Calculations on the (101) surface of NiCu4Al5 (space group P4/mmm) (11.6 Å thick film) with r2SCAN yield a density of electronic states g(E) within roughly 0.2 eV on either side of the Fermi level of 0.293 states/eV per atom.
Calculations on the (110) surface of Mg2Zn3Ga4 (space group Fmmm) (8.8 Å thick film) with HISS (remark: doubtful: the cells may differ in a second way, such as a distortion that only some of them made, so their differences needn't come from the stated change) yield a density of electronic states g(E) within roughly 0.2 eV on either side of the Fermi level of 0.255 states/eV per atom.
Calculations on potassium hexabromoiridate(IV) (space group Fm-3m) with HSE06 yield a density of electronic states g(E) within roughly 0.2 eV on either side of the Fermi level of 0.824 states/eV per atom.
With HSE06, we obtain for the (100) surface of BaPdSn3 (space group I4mm) (7.3 Å thick film) a density of electronic states g(E) within roughly 0.2 eV on either side of the Fermi level of 0.365 states/eV per atom.